DFT results

formula & symmetry & functional & volume [Å³ per atom] \\
\hline
rhombohedral Al1 H1 K1 Sb1 & R3m, rhombohedral & MACE-MPA-0+D3(BJ) (machine-learned potential) & 25.1 \\
cubic Co1 Hf1 Ru1 Sc1 & F$\bar{4}$3m, cubic & HISS+SOC & 15.8 \\